vdW-DF2 run on MgRuCuZn (Pmmm), +2.4% biaxial strain in the (001) plane finished: volume = 15.6 Å³ per atom
DFT (PBEsol) run on BaAuO2 (Cmmm) finished: density of states within about 0.2 eV of the Fermi level = 0.477 states/eV per atom, shear modulus (Hill average) = 26.03 GPa, Young's modulus (Hill average) = 70.88 GPa, Poisson's ratio (Hill average) = 0.361, longitudinal speed of sound in a polycrystal = 3.732 km/s, transverse speed of sound in a polycrystal = 1.739 km/s
PET-OMat-S (machine-learned potential) run on Y2Ag2Al3 (C2/m) finished: shear modulus (Hill average) = 40.25 GPa, Young's modulus (Hill average) = 102.9 GPa, Poisson's ratio (Hill average) = 0.278, longitudinal speed of sound in a polycrystal = 4.910 km/s, transverse speed of sound in a polycrystal = 2.723 km/s, elastic Debye temperature = 328.7 K
rMS-RPBEl run on MgIr2Ga2 (P4/mbm) finished: density of states within about 0.2 eV of the Fermi level = 0.247 states/eV per atom
DFT (r2SCAN) run on NaSc2NbO6 (R3) finished: mean electron mass = 2.64 electron masses
WC run on Au2CdPbS4 (Pmn21) (remark: doubtful: the gap is so narrow that the bands may be inverted) finished: mean electron mass = 0.62 electron masses
rev-vdW-DF2 run on GaBr2I (C2/m) finished: volume = 30.6 Å³ per atom
PET-OMAD-S (machine-learned potential) run on Pb5Ge6C (Pm) (remark: doubtful: it relaxed to a cell whose proportions differ from the given one's by over 8%; without LO-TO splitting) finished: top optical phonon = 666 cm⁻¹
SevenNet-0+D3(BJ) (machine-learned potential) run on CIN (R3m) finished: bulk modulus = 14 GPa
DFT (r2SCAN) run on Hf4TeSe3 (C2), +1.6% biaxial strain in the (010) plane finished: energy relative to the unstrained cell = 7.555 meV/atom, mean in-plane stress, positive in tension = 3.645 GPa
rev-vdW-DF2 run on TiSn3S4Se4 (Pm), +3% [010] uniaxial strain finished: density of states within about 0.4 eV of the Fermi level = 0.327 states/eV per atom, energy relative to the unstrained cell = 5.367 meV/atom, uniaxial stress, positive in tension = 2.218 GPa
DFT (r2SCAN) run on RuCuAl3 (I4mm) finished: reflectance at 589 nm = 47.09 %, refractive index at 589 nm = 3.116, extinction coefficient at 589 nm = 2.572, extinction coefficient at 193 nm = 2.564
PBEsol+DMFT run on HfVS2Se2 (P-3m1) finished: largest lasting moment of a d shell in the paramagnet = 0.881 μB, largest instantaneous moment of a d shell = 1.979 μB, mass enhancement of the quasiparticles = 1.872
DFT (r2SCAN) run on MnV5B8 (C2), -0.5% biaxial strain in the (100) plane finished: density of states within about 0.4 eV of the Fermi level = 0.354 states/eV per atom, spin polarisation near the Fermi level = 2.94 %, largest spin moment on one atom = 2.247 μB
DFT (PBEsol) run on BaSrPb (P4/nmm) finished: volume = 41.8 Å³ per atom
DFT (PBEsol) run on PtPd2Al (Fmmm) finished: volume = 14.4 Å³ per atom
optB88-vdW run on HfZrB (C2/m) finished: density of states within about 0.4 eV of the Fermi level = 0.614 states/eV per atom
GFN1-xTB (tight binding) run on ZrTi3V8N4 (I4mm) finished: volume = 11.0 Å³ per atom
PBEsol+SOC run on HfFeZn4 (F-43m) finished: computed smallest direct gap = 0.554 eV
LDA+SOC run on La2GeBr2 (P-3m1) (remark: doubtful: the gap is so narrow that the bands may be inverted) finished: mean electron mass = 0.26 electron masses
DFT (PBEsol) run on KNp2Te6 (Immm), biaxially strained by +3% in the (001) plane finished: longest distance from Np to its first shell of neighbours = 3.217 Å, strain normal to the (001) plane = -3.398 %
LAK run on MoWO6 (P4mm) finished: computed smallest direct gap = 0.641 eV
rSCAN run on BaCdCu2P2 (P-3m1) (remark: doubtful: it includes the strain energy of another functional's geometry) finished: energy of formation = -0.47 eV per atom
SevenNet-0 (machine-learned potential) run on Cr3Ru7 (C2/m) finished: shear modulus (Hill average) = 26.10 GPa, Young's modulus (Hill average) = 75.62 GPa, Poisson's ratio (Hill average) = 0.449, longitudinal speed of sound in a polycrystal = 5.109 km/s, transverse speed of sound in a polycrystal = 1.561 km/s, elastic Debye temperature = 223.0 K
DFT (PBEsol) run on Ag8In2Sb (C2/m) finished: volume = 19.2 Å³ per atom
DFT (r2SCAN) run on Ta4InGa (C2/m), +2% biaxial strain in the (001) plane, other dimensions held finished: mean distance to the nearest neighbour = 2.854 Å, shortest distance from In to its first shell of neighbours = 2.970 Å, longest distance from In to its first shell of neighbours = 2.998 Å
PET-OMat-S (machine-learned potential) run on NbRuCo4 (F-43m) finished: volume = 12.4 Å³ per atom
rSCAN run on NaLiZnS2 (P3m1), biaxially strained by +0.75% in the (0001) plane finished: hole mass (harmonic mean over directions) = 0.792 m_e, energy relative to the unstrained cell = 0.689 meV/atom, mean in-plane stress, positive in tension = 0.883 GPa
AM05 run on wurtzite CdO (P63mc), +2% uniaxial deformation along [11-20], cell otherwise fixed finished: energy relative to the unstrained cell = 2.742 meV/atom, uniaxial stress, positive in tension = 2.675 GPa
hybrid DFT (HSE06) run on Hf2Pd3Au4 (C2/m) finished: computed band gap = 0.00 eV
DFT-LDA run on MnIrO4 (C2/m) finished: density of states within about 0.2 eV of the Fermi level = 0.541 states/eV per atom, spin polarisation near the Fermi level = 33.18 %, largest spin moment on one atom = 2.739 μB
DFT (PBEsol) run on HfAgGe2 (P4/nmm) finished: bulk modulus = 125 GPa